First-principles data

low-cristobalite SiO2(101) carrying 4.9 Si-H moieties per nm², bis(ethylbenzene)molybdenum adsorbed, 1.63 nm² surface unit cell, gas-phase pressure of 10 Pa by transition-state theory on r2SCAN+rVV10 (remark: not checked against measurements) => log10 of the equilibrium fractional coverage by the intact molecule, ignoring reactions (250 °C) -9.3
clean (111) surface of copper, (ethylcyclopentadienyl)(pyrrolyl)ruthenium adsorbed on a full inhibitor layer of aniline (bound by aniline → C6H6N* + ½ H2; 5.4 per nm²), less one molecule per cell,, 1.48 nm² surface unit cell, gas-phase pressure of 10 Pa by transition-state theory on r2SCAN+rVV10 (remark: not checked against measurements; with estimated vibrations) => log10 of the equilibrium fractional coverage by the intact molecule, ignoring reactions (250 °C) -9.1